First-principles data

Formula	Symmetry	System	Theory	Remark	Result
Ti2NbB4	Immm	Sn substituting for Nb, 1 in 5	r2SCAN	-	density of states within about 0.4 eV of the Fermi level 0.273 states/eV per atom
Y₂Mn₂ReNiSi₄	I-4, No. 82	-	PBEsol	doubtful	density of states within about 0.4 eV of the Fermi level 0.634 states/eV per atom; spin polarisation near the Fermi level 3.50 %; largest spin moment on one atom 2.103 μB; energy of mixing from Y2Mn3NiSi4 and Y2Re3NiSi4 in the P-4m2 structure 4.920 meV/atom
Ti₅Mo	P-1, No. 2	(001)-oriented surface, t_film = 13.2 Å	optPBE-vdW	-	density of states within about 0.2 eV of the Fermi level 1.560 states/eV per atom
Sr5Mg	R32	La substituting for Sr (next to 3 Mg and 9 Sr), 1 in 20	PBEsol	-	density of states within about 0.4 eV of the Fermi level 1.337 states/eV per atom
BaSr₃Sb₂O	I4mm, No. 107	(100)-oriented surface, t_film = 9.9 Å	r2SCAN	-	surface energy 0.7 J/m2
GeSi₅	Amm2, No. 38	carbon substituting for germanium (C_Ge), 1 of 12 replaced	HSE06	doubtful: it includes the strain energy of another functional's geometry	substitution energy 1.6 eV
SnLaBiPbO₆	R3, No. 146	-	MACE-MPA-0+D3(BJ) (machine-learned potential)	-	elastic constant C44 34.60 GPa; highest zone-centre vibration of the computed cell 558.9 cm⁻¹; Poisson's ratio (Hill average) 0.360; longitudinal speed of sound in a polycrystal 3.794 km/s; transverse speed of sound in a polycrystal 1.774 km/s; elastic Debye temperature 236.0 K
LuPdAs	P31m	Ni substituting for Pd, 1 in 9	TM	doubtful: it includes the strain energy of another functional's geometry	substitution energy 0.6 eV
ScPt₂Zn	P6₃/mmc, No. 194	-	r2SCAN	-	density of states within about 0.4 eV of the Fermi level 0.387 states/eV per atom
LaAlGe₂	Cmcm, No. 63	(001)-oriented surface, t_film = 11.8 Å	r2SCAN	-	density of states within about 0.2 eV of the Fermi level 0.401 states/eV per atom
Sc₃PTe	P-1, No. 2	neutral scandium monovacancy (V_Sc) (site 1 of 3), supercell size: 30 atoms	HSE06	-	density of states within about 0.4 eV of the Fermi level 0.534 states/eV per atom
Sr₃Pd₄Bi₂Sb₂	P-3m1, No. 164	lead substituting for bismuth (Pb_Bi), 1 of 8 replaced	r2SCAN	-	lattice constant a 4.788 Å; lattice constant c 14.25 Å; mean distance from the doped site to its 4 nearest neighbours 2.886 Å; change in volume per atom -0.010 %